Calculated properties

r²SCAN+rVV10 predicts that Zn substituting for Cu in La3Cu4Al4 (space group I-42m) (1 in 12) (remark: doubtful: it includes the strain energy of another functional's geometry) has a substitutional energy of -0.18 eV.
r2SCAN meta-GGA predicts that the (11-20) surface of AuC2SiTa4 (space group P-6m2, No. 187) (t_film = 7.9 Å) has a mean nearest-neighbor separation of 2.263 Å, a slab thickness between the outermost nuclei of 6.713 Å and a closest atom–atom distance of 2.067 Å.
r²SCAN+D3(BJ) predicts that ordered K0.5Rb0.5CdF3 (space group Fm-3m, No. 225) has a volume of 16.9 Å^3/atom.
r2SCAN meta-GGA predicts that Y2PbTe4 (space group C2/m) has an electron effective mass of 0.29 mₑ.
MS-PBEl predicts that a neutral native scandium interstitial (Sc_i) in CaIn9Sc2 (space group P4/mmm, No. 123) (pure-element reservoirs, 24-atom supercell) (remark: doubtful: it includes the strain energy of another functional's geometry) has an E_form of 1.93 eV.
optB88-vdW predicts that a neutral calcium-on-iridium antisite defect (Ca_Ir) in CaIr4Zn8 (space group I4/mmm, No. 139) (pure-element reservoirs, 26-atom supercell) (remark: doubtful: it includes the strain energy of another functional's geometry) has an E_form of 1.56 eV.
GAM gives Sc substituting for Ta in TaMn2Ga (space group P4/mmm) (1 in 8) (remark: doubtful: it includes the strain energy of another functional's geometry) a substitutional energy of -0.10 eV.
optB86b-vdW predicts that iron on the platinum site (Fe_Pt) in Pt2Sn3 (space group P6_3/mmc, No. 194) (with 25% iron) has an electronic density of states near the Fermi level (within about 0.4 eV) of 0.538 states/eV per atom, a spin polarization P close to the Fermi level of -31.88 %, a net magnetic moment of the simulation cell (spin only) of 0.962 Bohr magnetons and a largest local magnetic moment (spin contribution) of 1.143 Bohr magnetons.